| crystal | system | functional | remark | result |
|---|---|---|---|---|
| corundum (Al2O3) | C_Al, charge -1, atom: C with 3 O at 1.50 Å and 1 Al at 2.10 Å, part of the defect | r2SCAN | - | net Bader charge on C in the ground state 0.82 e |
| amorphous SiO2 with 4.1 Si-CH3 per nm² | C atom (in a molecule with no bond to the surface; bonded to H and 2 C) of intact adsorbed hexafluoroacetylacetone (enol), coverage 0.69 per nm² | r2SCAN on r2SCAN+rVV10 geometries | one small patch, and a learned potential made the glass; at best metastable, as a reacted form is lower | C Bader charge (ground state) 0.06 e; Bader charge on core-ionised C, counting the hole's positive charge -1.26 e; screening electrons gained by the adsorbate with the core hole (Bader count, which overstates charge transfer) 0.07 |
| TiN(111) slab capped by a complete layer of NH in place of the next N plane | C atom (in C6H18HfN3; bonded to 3 H and N; one of 6 alike) of the adsorbed product of the step N-H* + Hf(NMe2)4 → N-Hf(NMe2)3* + HNMe2, coverage 1.08 per nm² | r2SCAN on r2SCAN+rVV10 geometries | an idealized termination; the product may have lower forms | C Bader charge (ground state) 0.36 e; max–min spread in initial-state C 1s chemical shifts among like atoms 0.42 eV |
| hydroxylated monoclinic HfO2(-111), with 2.3 terminal OH and 2.3 bridging OH per nm² | C atom (bonded to 2 H and 2 C) of intact adsorbed (3-aminopropyl)triethoxysilane, coverage 0.76 per nm² | r2SCAN on r2SCAN+rVV10 geometries | partly dissociated, with a bond stretched by over 18%; a bond of the surface opens | C Bader charge (ground state) 0.03 e; Bader charge on core-ionised C, counting the hole's positive charge -1.06 e; screening electrons gained by the adsorbate with the core hole (Bader count, which overstates charge transfer) 0.12 |
| bare Mo(110) | C atom (in C2H6Si; bonded to 3 H and Si) of the adsorbed product of the step SiMe3* → SiMe2* + Me* (earlier: SiMe3(NMe2) dissociates at its bond to NMe2), coverage 0.89 per nm² | r2SCAN on r2SCAN+rVV10 geometries | the product may have lower forms | C Bader charge (ground state) -0.72 e; Bader charge on core-ionised C, counting the hole's positive charge -1.37 e; screening electrons gained by the adsorbate with the core hole (Bader count, which overstates charge transfer) 0.75 |
| bare Ru(0001) | C atom (bonded to 3 F and C; C-F 1.33 to 1.37 Å, C-C 1.50 Å) of intact adsorbed hexafluoroacetylacetone (enol), coverage 0.99 per nm² | r2SCAN on r2SCAN+rVV10 geometries | - | C Bader charge (ground state) 1.81 e; Bader charge on core-ionised C, counting the hole's positive charge 0.78 e; screening electrons gained by the adsorbate with the core hole (Bader count, which overstates charge transfer) 0.66 |
| bare Rh(111) | C atom (bonded to H, C and N, and to Rh of the surface; one of 2 alike) of intact adsorbed pyrrole, coverage 1.01 per nm² | r2SCAN on r2SCAN+rVV10 geometries | - | C Bader charge (ground state) 0.20 e; Bader charge on core-ionised C, counting the hole's positive charge -0.79 e; screening electrons gained by the adsorbate with the core hole (Bader count, which overstates charge transfer) 0.85 |
| clean (110)-oriented RuAl surface | C atom (bonded to 2 H, N and C; one of 2 alike) of intact adsorbed HNEt2, coverage 1.00 per nm² | r2SCAN on r2SCAN+rVV10 geometries | the hole is probably overscreened in this small cell | Bader charge on core-ionised C, counting the hole's positive charge -0.77 e; screening electrons gained by the adsorbate with the core hole (Bader count, which overstates charge transfer) 0.41 |
| β-Si3N4 (0001) facet functionalized with NH2 at 6.0/nm² and NH at 6.0/nm² | C atom (in C5H15N2Si; bonded to 3 H and N; one of 4 alike) of the adsorbed product of the step N-H* + SiMe2(NMe2)2 → N-SiMe(NMe2)2* + CH4, coverage 0.67 per nm² | r2SCAN on r2SCAN+rVV10 geometries | the product may have lower forms | C Bader charge (ground state) 0.39 e; Bader charge on core-ionised C, counting the hole's positive charge -0.76 e; screening electrons gained by the adsorbate with the core hole (Bader count, which overstates charge transfer) 0.09; max–min spread in initial-state C 1s chemical shifts among like atoms 0.22 eV |
| bare Si(100) p(2×2) surface with tilted dimers | C atom (bonded to 3 H and C) of intact adsorbed Pt(MeCp)Me3, coverage 0.85 per nm² | r2SCAN on r2SCAN+rVV10 geometries | partly dissociated, with a bond stretched by over 18%; at best metastable, as a reacted form is lower | C Bader charge (ground state) 0.00 e; Bader charge on core-ionised C, counting the hole's positive charge -1.14 e; screening electrons gained by the adsorbate with the core hole (Bader count, which overstates charge transfer) 0.17 |
| bare Ir(111) | C atom (bonded to 2 H, C and Al, and to Ir of the surface) of intact adsorbed AlEt3, coverage 0.98 per nm² | r2SCAN on r2SCAN+rVV10 geometries | partly dissociated, with a bond stretched by over 18% | C Bader charge (ground state) -0.25 e; Bader charge on core-ionised C, counting the hole's positive charge -1.12 e; screening electrons gained by the adsorbate with the core hole (Bader count, which overstates charge transfer) 0.72 |